Calculated properties

Within HSE, the HfZrBiSb(11-20) surface (P-3m1) (film thickness 4.1 Å) is found to have a density of states within about 0.2 eV of the Fermi level of 0.450 states/eV per atom.